Simulation summary

At the HSE06 level, tetragonal ZrTi<sub>5</sub>Sn<sub>2</sub> (No. 139) shows a density of states within about 0.4 eV of the Fermi energy of 0.905 states/eV per atom, a Voigt–Reuss–Hill shear modulus of 57.10 GPa, an E<sub>Hill</sub> of 147.8 GPa, a highest phonon frequency at q = 0 for the cell used in the calculation of 259.9 1/cm, a Poisson's ratio (Hill) of 0.294 and a longitudinal wave speed c<sub>L</sub> in a polycrystal of 5.556 km/s.
At the r2SCAN level, orthorhombic Ba<sub>4</sub>SeTe<sub>3</sub> (No. 65) shows a m<sub>h</sub>* (harmonic average over directions) of 0.458 m_0.
According to rev-vdW-DF2, orthorhombic Sr<sub>3</sub>PdAs<sub>4</sub> (No. 71) has a density of states within about 0.2 eV of the Fermi energy of 0.306 states/eV per atom.
According to r2SCAN, orthorhombic TiCu<sub>3</sub> (No. 59) (-3% uniaxial deformation along [010]) has a density of states within about 0.2 eV of the Fermi energy of 0.627 states/eV per atom, an energy difference ΔE with respect to the unstrained lattice of 5.372 meV/atom and a uniaxial stress (tension positive) of -4.743 GPa.